Computed values

- 180° domain wall on the (101̄0) plane in wurtzite AlN, zigzag inversion domain boundary of IDB* type, (0001) biaxial strain of +5%: r2SCAN+rVV10 avg. Al bond length, mid-domain 1.936 Å, average bond length of Al at the domain wall 1.935 Å, mean bond length about Al atoms at the energy maximum along the wall-migration path 1.948 Å